LDA predicts that trigonal K₃SO₂ (P3, no. 143) (remark: doubtful: the cell and its end members may not have kept one structure) has an energy of mixing ΔE_mix (reference states: KS and KO, both in space group P6̄2m) of -17.47 meV/atom.